crystal & symmetry & system & method & average DOS within approximately ±0.4 eV of the Fermi level [states/eV per atom] \\
\hline
BaSi2 & P6/mmm & Au substituting for Si, 12.5% Au & mBEEF & 0.369 \\
C4Ge3Si5Sn2 & P1 & neutral silicon-site vacancy (site 2 of 5), 28-atom supercell & GGA-PBEsol & 0.162 \\
AlNi3Si4Y2 & P-4m2 & neutral silicon-site vacancy (site 1 of 3), 30-atom supercell & r²SCAN & 0.369 \\
C2PSeTi4 & P-6m2 & - & HSE12 & 0.288 \\